We ran DD-PBE0 on HSE06 geometries on a substitutional Hg impurity at the In site in cubic indium oxide (charge 0, spin 1/2, on the In site with 6 O at a mean 2.19 Å, about C2 symmetry, nucleus: In with 6 O at 2.13 to 2.23 Å, 2.21 Å from the atom with the most spin, mean of 2 alike) (remark: the isotropic part lacks core polarization) and found that its isotropic ¹¹⁵In hyperfine coupling a is -39.3 MHz and its axial ¹¹⁵In hyperfine coupling b (A∥ = a + 2b) is 1.17 MHz.